Computed values

PBEsol predicts that YScN₂ in P4/mmm has a ΔH_f of -1.9 eV per atom.
PBE gives AuSiAs in F4̄3m a ΔH_f of 0.3 eV per atom.
LDA gives ordered Hf₀.₅Ti₀.₅SiO₄ in I4̄m2 (remark: doubtful: it includes the strain energy of another functional's geometry) a ΔH_f of -3.4 eV per atom.
MACE-MPA-0 (machine-learned potential) gives NbAlMo in P3m1 a ΔH_f of -0.2 eV per atom.
PBE+D3(BJ) predicts that Al₃B₅N₈ in Pm has a ΔH_f of -0.8 eV per atom.
PBEsol gives Pb₂ScTaO₆ in Pmm2 (remark: doubtful: it includes the strain energy of another functional's geometry) a ΔH_f of -2.4 eV per atom.
PET-OMat-S (machine-learned potential) gives gamma-Cu₃Sn a ΔH_f of 0.1 eV per atom. Experiment gives Cu3Sn (ε) a formation enthalpy of -30 kJ/mol, or -0.0777 eV/atom.
PBEsol gives ordered LaSc₂In₀.₅Ga₀.₅N₄ in Cmmm a ΔH_f of -1.2 eV per atom.